First-principles data

hafnium nitride (HfN) [Fm-3m], free-standing 0.64 nm thick (110) film, conduction along [1-10] at 300 K, 4 atomic planes thick
functional: PBEsol + non-self-consistent spin-orbit coupling on rescaled r²SCAN geometries
remark: not checked against measurements; functionals differ widely on its moments; very sensitive to the Fermi level; run without spin, though it may be magnetic
width-normalized ballistic conductance: 6.06 G₀/nm
ballistic conductance per unit area: 0.740 ×10¹⁵ S/m²
ratio of ballistic conductance per cross-sectional area to that of the bulk: 0.645
σ/σ$_{bulk}$ (same constant τ): 0.328

am-Ga$_{2}$O$_{3}$, O atom (bonded to 3 Ga at 1.86 to 2.01 Å), quenched, defect-free, sample ID 5
functional: r²SCAN with semicore states
remark: such values missed their lab check; a learned potential made the glass
¹⁷O QCC (C_Q): 6.99 MHz

the gas-phase abstraction ScCp2Cl + GeH3 → ScCp2 + GeH3Cl
functional: collision-limit rate theory on r²SCAN-D4//ωB97X-D3(BJ)
remark: not checked against measurements; no saddle was found, and the real rate may be far lower
upper bound on log10(k$_{∞}$/cm³ molecule⁻¹ s⁻¹) at 100 °C: -21.6
upper bound on log10(k$_{∞}$/cm³ molecule⁻¹ s⁻¹) at 200 °C: -19.0
upper bound on log10(k$_{∞}$/cm³ molecule⁻¹ s⁻¹) at 300 °C: -17.4
upper bound on log10(k$_{∞}$/cm³ molecule⁻¹ s⁻¹) at 400 °C: -16.2

TiN(111), with a full layer of NH in the places of the next N, reaction N-H* + AlMe2(OiPr) → N-AlMe(OiPr)* + CH4 (first ligand exchange), 0.93 nm² cell
functional: rev-vdW-DF2//r²SCAN+rVV10
remark: not checked against measurements
reactant adsorption energy (negative if bound): -1.16 eV
energy of the separated products relative to the separated reactants: -2.05 eV
energy of the adsorbed products relative to the separated reactants, before desorption: -2.25 eV
ΔE$_{des}$ of the gaseous product: 0.20 eV

reaction 5 Mo(CO)₆(g) + 3 SiH₄(g) → Mo₅Si₃(s) + 30 CO(g) + 6 H₂(g)
functional: CCSD(T) with measured sublimation enthalpies and rev-vdW-DF2's formation energy of the solid
ΔH$_{r}$ at 298 K: 8.94 eV

gaseous SnF4(AsH3), name: (arsine)tetrafluorotin
functional: binary-encounter-Bethe (BEB) theory on G0W0 levels//ωB97X-D3(BJ)
remark: not checked against measurements
total electron impact ionisation cross-section at 200 eV: 10.5 Å²
total electron impact ionisation cross-section at 500 eV: 6.60 Å²
total electron impact ionisation cross-section at 1000 eV: 4.12 Å²

amorphous InGaZnO4 of low density (5.24 g/cm³), metal atom (of those within 4 Å) whose 1s level changes most at an O vacancy (charge +2)
functional: LAK ΔSCF on r²SCAN geometries
remark: not checked against measurements; a learned potential made the glass; without the cell's charged background, about 0.2 eV higher per unit of positive charge; some sites aren't minima in HSE06; some sites include a lasting rearrangement of the glass
ΔE$_{B}$(In 3d) relative to the In average in the defect-free film (mean of 6 sites where the atom is In): 0.60 eV
In 3d CLS (min. of 6 In sites, site BE minus average In BE in the defect-free film): 0.31 eV
ΔBE(In 3d) relative to the In mean in the defect-free film (max of 6 In sites): 1.17 eV

hydroxylated monoclinic HfO2(-111), with 2.3 terminal OH and 2.3 bridging OH per nm², band of the antisymmetric Hf-O stretch of O bonded to two Hf (mixed with the bend of OH bonded to two Hf; one mode per cell) at the reacting site after the step O-H* + HfCp2Cl2 → O-Hf(C5H5)2Cl* + HCl, 1.3 nm² cell
functional: rev-vdW-DF2
remark: such values missed their lab check in r2SCAN+rVV10; the product may have lower forms
harmonic frequency: 723 cm^-1

In-Zn-O in the amorphous phase (In:Zn at. ratio 2:1), O atom (bonded to 2 In and 2 Zn at 1.96 to 2.28 Å), quenched, defect-free, sample ID 6
functional: LAK on r²SCAN geometries
remark: such values missed their lab check; a learned potential made the glass
¹⁷O QCC (C_Q): 3.89 MHz

AlN (P63mc) at a doping level of 1.3×10²¹ cm⁻³ (2.78% substitution of Al by Sc), periodic neutral impurities, r2SCAN lattice of the undoped host, spin-orbit coupling neglected
functional: TASK on r²SCAN geometries
remark: not checked against measurements
calculated undoped host band gap: 5.876 eV
calculated gap between occupied and unoccupied bands of the doped supercell at the sampled k-points: 5.933 eV

Ga vacancy near the HfO$_{2}$/GaN(0001) interface, in GaN, 4.2 Å from interface 2 (GaN (000-1), N face, against HfO$_{2}$), 4 N neighbours
functional: HSE06
remark: one site in one model; a metastable level; the defect moves or rebonds away from this site; includes a wider rearrangement of the stack; this method missed its lab check
+3/+2 CTL relative to the GaN VBM: 1.66 eV
E$_{CBM}$(GaN) − ε(+3/+2): 1.55 eV
+3/+2 trap level above the valence band edge of amorphous HfO$_{2}$: 2.30 eV
trap depth below the conduction band of amorphous HfO$_{2}$, +3/+2 transition: 3.25 eV
+3/0 CTL relative to the GaN VBM: 1.38 eV

the gas-phase abstraction Al(CH3CH(CH3)O)(CH3)2 + O → Al(CH3CH(CH2)O)(CH3)2 + OH
functional: PBE0-D3(BJ)//ωB97X-D3(BJ)
molar reaction enthalpy Δ$_{r}$H at T = 298 K: -8.5 kJ/mol